Calculated properties

Calculations on Ga2AlAs3 (Imm2) (+2% biaxial strain in the (001) plane) with GFN1-xTB (tight binding) yield an energy relative to the unstrained cell of 4.411 meV/atom and a mean in-plane stress, positive in tension of 1.444 GPa.
Calculations on GeSi2O6 (C2, #5) (+2.4% strain along the [100] axis, no transverse cell relaxation) with DFT-PBEsol yield an energy relative to the unstrained cell of 1.456 meV/atom and a uniaxial stress, positive in tension of 1.623 GPa.
With PET-OMAD-S+D3(BJ) (machine-learned potential), we obtain for In2Al2S5O (C2) (+2% uniaxial strain along [100]) an energy relative to the unstrained cell of 2.027 meV/atom and a uniaxial stress, positive in tension of 1.909 GPa.
Calculations on Zn3P2O8 (C2/c, #15) (+2.4% uniaxial strain parallel to [010]) with DFT-PBE yield an energy relative to the unstrained cell of 1.451 meV/atom and a uniaxial stress, positive in tension of 1.534 GPa.
Calculations on NbVO5 (Cm, #8) (biaxial ε∥ = -2.4%, (001) plane) with DFT-PBEsol yield an energy relative to the unstrained cell of 15.94 meV/atom and a mean in-plane stress, positive in tension of -7.745 GPa.
With PET-OMAD-S+D3(BJ) (machine-learned potential), we obtain for ordered Sc0.6Al0.4N (R-3m, #166) (biaxial ε∥ = +1.2%, (0001) plane) an energy relative to the unstrained cell of 4.530 meV/atom and a mean in-plane stress, positive in tension of 6.089 GPa.
Calculations on wurtzite CuCl (P63mc) (-1% uniaxial strain along [11-20]) with PBE+D4 yield an energy relative to the unstrained cell of 1.481 meV/atom and a uniaxial stress, positive in tension of -0.522 GPa.
Calculations on ordered Sn0.2Ge0.4Si0.4 (Cm, #8) (biaxial ε∥ = -3%, (100) plane) with MACE-MPA-0 (machine-learned potential) yield an energy relative to the unstrained cell of 17.42 meV/atom and a mean in-plane stress, positive in tension of -3.925 GPa.
Calculations on Cd4SSeTe2 (P3m1) (+1% uniaxial strain along [0001]) with optB88-vdW yield an energy relative to the unstrained cell of 0.472 meV/atom and a uniaxial stress, positive in tension of 0.470 GPa.
Calculations on ordered W0.5Mo0.5O3 (P2_1, #4) (-1.5% uniaxial strain parallel to [010]) with DFT-PBEsol yield an energy relative to the unstrained cell of 0.833 meV/atom and a uniaxial stress, positive in tension of -1.281 GPa.
Calculations on BaMnPbBi (Imm2, #44) (+2.4% uniaxial strain parallel to [001]) with PET-OMat-S (machine-learned potential) (remark: doubtful: it relaxed to a cell whose proportions differ from the given one's by over 8%) yield an energy relative to the unstrained cell of 0.789 meV/atom and a uniaxial stress, positive in tension of 0.344 GPa.
Calculations on Ti5NbC3N3 (P3m1) (-2% uniaxial strain along [1-100]) with GFN1-xTB (tight binding) yield an energy relative to the unstrained cell of 4.062 meV/atom and a uniaxial stress, positive in tension of -7.206 GPa.
Calculations on GeSi11 (Cm) (+1.2% biaxial strain in the (001) plane) with Tersoff (force field) yield an energy relative to the unstrained cell of 3.005 meV/atom and a mean in-plane stress, positive in tension of 1.961 GPa.
With Tersoff (force field), we obtain for CSi3 (P3m1, #156) (+1% uniaxial strain parallel to [0001]) an energy relative to the unstrained cell of 1.261 meV/atom and a uniaxial stress, positive in tension of 2.793 GPa.
With DFT-r2SCAN, we obtain for SiO2 (C222_1, #20) (biaxially strained by -4.5% in the (100) plane, cell otherwise fixed) an energy relative to the unstrained cell of 20.96 meV/atom and a mean in-plane stress, positive in tension of -4.862 GPa.
With PET-OMat-S (machine-learned potential), we obtain for ordered SnGe0.5Si1.5N4 (C2, #5) (biaxial ε∥ = +1.6%, (001) plane) an energy relative to the unstrained cell of 7.034 meV/atom and a mean in-plane stress, positive in tension of 5.871 GPa.